reaction Ru(dmbd)(CO)* → Ru(CO)* + dmbd* on Ru(0001), dmbd: 2,3-dimethylbutadiene
functional: r2SCAN+rVV10//rev-vdW-DF2
remark: the same calculation in rev-vdW-DF2 missed its lab check; no saddle, as the path falls straight to the products
Ea along the proposed path (from the adsorbed reactant): 0.67 eV

gas-phase reaction [Ge(OtBu)2]2 → 2 Ge(OtBu)2
functional: a collision-limit estimate on ωB97M(2)//PBE0-D3(BJ)
remark: not checked against measurements
maximum possible log10 k∞ at 200 °C, k∞ in s⁻¹: 9.9
maximum possible log10 k∞ at 300 °C, k∞ in s⁻¹: 11.8
maximum possible log10 k∞ at 400 °C, k∞ in s⁻¹: 13.1

adsorbate-free Si0.5Ge0.5(001)-(2×1) with its in-plane lattice constrained to that of Si (−2.0%), reaction SiH4(g) → SiH3* + H* (dissociative adsorption) at the two atoms of one dimer (bare Ge and bare Ge), surface cell area 2.36 nm²
functional: rev-vdW-DF2//r2SCAN+rVV10
remark: not checked against measurements; one random arrangement of the alloy
precursor-state adsorption energy before reaction (negative = bound): -0.27 eV
reaction energy from separated reactants to product: -1.16 eV

Si(001) with an overlayer of Si4O5N2, Si atom (bonded to 1 H at 1.60 Å and 3 Si at 2.34 to 2.35 Å; bonded to the added H; 8.8 Å into the Si from the interface) at interstitial H (charge +1; 8.0 Å into the Si from the interface) in a stack
functional: HSE06 ΔSCF
remark: atoms' shifts narrowly missed their lab check; one small model of the interface; the frozen core made Si's shifts 12% too large in test molecules
Si 2p binding energy shift with respect to the same atom without the defect: 1.10 eV

adatom of S on free-standing monolayer WS2 (2H) under 2% biaxial compression
functional: r2SCAN+rVV10
stable charge state at midgap Fermi level: 0.00 e

alpha-Ga2O3 [R-3c, rhombohedral], Ta substituting for Ga (TaGa), +2 charge state, 1 × 10²⁰ defects per cm³, at 300 K within the relaxation time approximation, excluding scattering by free carriers
functional: r2SCAN + T-matrix and Boltzmann transport
remark: this method missed its lab check on dopants that give free carriers; the defect's scattering is probably a little low
phonon frequency at 50% cumulative lattice thermal conductivity: 2.3 THz
MFP below which phonons contribute 50% of the lattice thermal conductivity: 60 nm

gaseous bis(1-dimethylamino-2-propoxo)nickel (Ni(dmap)2), Ni atom (bonded to 2 O and 2 N), single molecule in vacuum
functional: PBEsol ΔSCF on r2SCAN+rVV10 geometries
remark: its lab check passed, but lacked some of these elements; functionals disagree widely; less sure for a transition metal in a compound
Ni 2p3/2 binding energy shift relative to Ni bonded to 4 C in gas-phase Ni(CO)4: -3.08 eV

gaseous CaCl2, name: calcium dichloride
functional: binary-encounter-Bethe (BEB) theory on Hartree-Fock orbitals with an ωB97M-V threshold
remark: not checked against measurements
electron-impact TICS at 12 eV: 0.396 Å²
electron-impact TICS at 15 eV: 2.39 Å²
electron-impact TICS at 20 eV: 5.13 Å²
electron-impact TICS at 30 eV: 8.12 Å²
electron-impact TICS at 50 eV: 10.1 Å²
electron-impact TICS at 70 eV: 10.1 Å²

bare AlN(10-10), band of the skeletal bend at Al bonded to four N (mixed with the rock of CH3 bonded to Al and Si; symmetric Si-C stretch of CH3 bonded to Si; the higher in wavenumber of 2 such; one mode per cell) at the reacting site after the step SiMe3(NMe2) → SiMe3* + NMe2*, 0.9 nm² supercell
functional: PBEsol
remark: the product may have lower forms; less sure, as it couples to atoms that were held
harmonic normal-mode frequency: 660 cm⁻¹

gas-phase dissociation MgEt(NH2) → MgEt + NH2
functional: r2SCAN-D4//ωB97X-D3(BJ)
remark: not checked against measurements
bond dissociation energy at 0 K: 3.32 eV

NH2/NH-terminated amorphous Si3N4 (4.3 NH2/nm², 4.3 NH/nm²), reaction [C5H7O2]* + Mo(MeCp)(CO)2(NO) → [C5H7O2]Mo(MeCp)(CO)(NO)* + CO (Mo(MeCp)(CO)2(NO) = dicarbonyl(methylcyclopentadienyl)(nitrosyl)molybdenum) at a full inhibitor layer of acetylacetone (enol) (bound by Hacac + NH2* → C5H7O2* + NH3; 3.4 per nm²), 1.16 nm² surface unit cell
functional: HSE06-D3(BJ)//r2SCAN+rVV10
remark: not checked against measurements; its edge-sharing tetrahedra may be unusually reactive; one patch of a glass that a learned potential made; the slab has a lower form
ΔEr for forming the adsorbed products from the non-interacting reactants: 0.48 eV
reaction energy from the separated reactants to the separated products: 0.61 eV

product complex of the gas-phase reaction Hf(N(CH3)2)4 + SiH3NHSiH3 → Hf(N(SiH3)2)(N(CH3)2)3 + HN(CH3)2, singlet; second reactant: a molecular model of an imide bridge; surface modeled: silicon nitride
functional: r2SCAN-D4//ωB97X-D3(BJ)
remark: not checked against measurements
enthalpy at 298 K with respect to the infinitely separated reactants: -97.9 kJ mol⁻¹

fully passivated Ge(100)-2×1 with one OH on each dimer atom along one side of the row and one H on each along the other, band of the O-H stretch of OH bonded to Ge (the higher in wavenumber of 2 such; one mode per cell) at the reacting site after the step O-H* + HfCl4 → O-HfCl3* + HCl, 1.3 nm² supercell
functional: PBEsol
remark: the product may have lower forms
harmonic normal-mode frequency: 3668 cm⁻¹

RhCl adsorbed on Rh(111) with an N precoverage of 6.0 nm⁻², 1.01 nm² surface supercell
functional: optB88-vdW//rev-vdW-DF2
remark: the same calculation in rev-vdW-DF2 missed its lab check on clean surfaces; the layer has a lower arrangement that the search missed
formation energy E_f with respect to solid rhodium and gaseous HCl and H2: 0.04 eV
adsorption energy difference from the bare surface (positive if weaker): -0.08 eV

bare Mo(110), reaction MoOCl4 → MoOCl4* (between the inhibitors) at a full inhibitor layer of butanethiol (bound by BuSH → C4H9S* + ½ H2; 5.9 per nm²), 1.54 nm² cell
functional: optB88-vdW//r2SCAN+rVV10
remark: not checked against measurements; the inhibitors move aside, over an unknown barrier
ΔEr for forming the adsorbed products from the non-interacting reactants: -1.54 eV

TiO2 with a rutile-type crystal structure, (100) film at +0.5% biaxial strain, space group Pnnm
functional: r2SCAN+rVV10
remark: not checked against measurements
average Ti bond length: 1.957 Å
minimum Ti bond distance d_min: 1.950 Å
effective number of neighbours coordinating titanium: 6
maximum titanium offset with respect to its site in the ideal structure: 0.00 Å
maximum oxygen offset with respect to its site in the ideal structure: 0.02 Å